First-principles data

alpha-GeTe [R3m], Br on Te's site, with the pure elements as reservoirs; rev-vdW-DF2 with HSE06 band edges (remark: not checked against measurements); defect formation enthalpy with the Fermi energy at midgap: 0.09 eV; thermodynamically stable charge state at E_F = E_VBM + E_g/2: 1 e
h-BN [P63/mmc], Ce on B's site, with the pure elements as reservoirs; rev-vdW-DF2 with HSE06 band edges (remark: not converged with the cell's size; not checked against measurements); defect formation enthalpy with the Fermi energy at midgap: 4.21 eV; thermodynamically stable charge state at E_F = E_VBM + E_g/2: 0.00 e